r²SCAN run on Ti3Nb3GeSi2 (10-10) (space group No. 189), 5.9 Å film finished: electronic DOS in a window of about ±0.2 eV centered on the Fermi energy = 1.169 states/eV per atom
GGA-PBEsol run on LiMgWPd9 (space group No. 139) finished: V/N = 14.5 A^3/atom
HSE06 run on ScAl4N5 (space group No. 71) finished: average electron effective mass = 0.49 m₀
MS-PBEl run on SrAuO2 (space group No. 12), phosphorus incorporated on the oxygen sublattice (4-fold site), 1 in 12 finished: total spin magnetic moment of the cell = 1 Bohr magnetons, maximum site-projected spin moment = 0.295 Bohr magnetons
GGA-PBEsol run on Ba2SrAg (11-20) (space group No. 160), 9.0 Å film finished: electronic DOS in a window of about ±0.2 eV centered on the Fermi energy = 1.503 states/eV per atom
PBEsol+DMFT run on CrMn3Te8 (space group No. 166), 2D sheet, 1 layer finished: largest screened d-shell local moment in the paramagnetic phase = 3.245 Bohr magnetons, maximum short-time (τ = 0) d-shell moment = 3.478 Bohr magnetons
optB88-vdW run on SrZrO3 (space group No. 62), bismuth incorporated on the zirconium sublattice, 1 in 8 finished: calculated maximum gap around the Fermi energy = 1.830 eV, calculated ε(lowest unoccupied) − ε(highest occupied) = 0.000 eV
HSE06 run on Ag2Cu5 (space group I4/mmm), (101) surface, 8.2 Å film finished: electronic DOS in a window of about ±0.2 eV centered on the Fermi energy = 0.265 states/eV per atom
SCAN+rVV10 run on Sr2Sn3O8 (space group No. 12), phosphorus incorporated on the oxygen sublattice (site 2 of 3), 1 in 16 finished: total spin magnetic moment of the cell = 1 Bohr magnetons, maximum site-projected spin moment = 0.366 Bohr magnetons
MS0 run on Ba5RhAu2 (space group No. 55) finished: calculated Eg = 0.00 eV
PET-OMat-S (machine-learned potential) run on MgTi2Pt2CuZn2 (space group No. 115), neutral vacancy on the platinum sublattice (8-fold site), 32-atom cell, from the pure elements finished: ΔEf = 2.99 eV
LDA run on RhPdNiAl (space group No. 216) finished: electronic DOS in a window of about ±0.4 eV centered on the Fermi energy = 1.272 states/eV per atom, spin polarisation near the Fermi level = -25.94 %, maximum site-projected spin moment = 0.379 Bohr magnetons
BEEF-vdW run on Zr3Ni4Si2 (space group No. 157), neutral vacancy on the nickel sublattice (12-fold site), 27-atom cell, from the pure elements (remark: doubtful: it includes the strain energy of another functional's geometry) finished: ΔEf = 2.38 eV
GGA-PBEsol run on MnFe3Ni (space group R3m), (11-20) surface, 7.3 Å film (remark: doubtful) finished: workfunction = 4.21 eV
HSE06 run on FeSeS (space group No. 198), neutral vacancy on the selenium sublattice, 24-atom cell finished: calculated maximum gap around the Fermi energy = 1.362 eV, calculated ε(lowest unoccupied) − ε(highest occupied) = 1.362 eV, total spin magnetic moment of the cell = 6 Bohr magnetons, maximum site-projected spin moment = 2.066 Bohr magnetons
GGA-PBEsol run on SrLa2Mg3Pd6Hg3 (space group No. 22) finished: electronic DOS in a window of about ±0.4 eV centered on the Fermi energy = 0.485 states/eV per atom, SrMgPd2Hg–LaMgPd2Hg mixing energy (I-4m2 endmembers as reference) = 4.239 meV per atom
MACE-MPA-0 (machine-learned potential) run on Fe8Co6MnNi (space group Fmmm) finished: ΔHf = -0.01 eV per atom
HSE06 run on alpha-PbO (space group P4/nmm), Na substituting for Pb, 1 in 16 finished: calculated maximum gap around the Fermi energy = 1.942 eV, calculated ε(lowest unoccupied) − ε(highest occupied) = 0.000 eV [experiment: undoped PbO (α-PbO litharge, tetragonal, P4/nmm): band gap = 1.92 eV]
HSE12 run on HfTe2 (space group No. 166), 2D sheet, 2 layers finished: IP = 4.95 eV
PET-OMAD-S (machine-learned potential) run on Hf2SnN4 (space group No. 63) finished: V/N = 12.0 A^3/atom
GGA-PBEsol run on Ni6Ge2Si (space group No. 189), copper incorporated on the nickel sublattice (13-fold site), 1 in 18 finished: electronic DOS in a window of about ±0.4 eV centered on the Fermi energy = 0.331 states/eV per atom
r²SCAN run on Zr5SeO7 (space group No. 160) finished: density ρ = 5.820 g/cc, mean nearest-neighbour (NN) spacing = 2.192 Å, lattice parameter a = 6.657 Å, length of lattice vector c = 14.43 Å, average distance from O to its 3 nearest neighbors = 2.174 Å, average distance from Se to its 3 nearest neighbors = 2.700 Å
GGA-PBEsol run on Zr8Ni15PdSb8 (space group No. 156) finished: electronic DOS in a window of about ±0.4 eV centered on the Fermi energy = 0.612 states/eV per atom
HSE06 run on V3Mo (010) (space group No. 63), 16.8 Å film (remark: doubtful: it includes the strain energy of another functional's geometry) finished: E_surf = 2.82 J/m2
HSE06 run on Ca2LaIn9 (space group No. 123), zinc incorporated on the indium sublattice (site 4 of 4), 1 in 18 finished: electronic DOS in a window of about ±0.4 eV centered on the Fermi energy = 0.409 states/eV per atom
SOGGA run on ScHfPd4Si2 (space group No. 38), arsenic incorporated on the silicon sublattice (next to 6 Pd and 3 Sc), 1 in 8 finished: ΔE_sub = 0.43 eV
r2SCAN+rVV10 run on Ni2ZrGe2 (100) (space group No. 129), 7.6 Å film finished: workfunction = 4.24 eV
r2SCAN+SOC run on Zr4NbCN4 (space group No. 166), neutral niobium on the zirconium site (next to 6 N), 30-atom cell finished: electronic DOS in a window of about ±0.4 eV centered on the Fermi energy = 0.272 states/eV per atom
GGA-PBEsol run on Ag2GeTe3 (space group Cc), (010) surface, 20.0 Å film finished: E_surf = 0.31 J/m2
HSE06 run on Ti2Ru6B (space group No. 225) finished: calculated Eg = 0.00 eV
r²SCAN run on Sc2C (space group No. 164), lead incorporated on the scandium sublattice, 1 in 18 finished: electronic DOS in a window of about ±0.4 eV centered on the Fermi energy = 0.681 states/eV per atom
HSE06+D3 run on CaMgP2Se6 (space group No. 146), 2D sheet, 2 layers finished: calculated Eg = 3.16 eV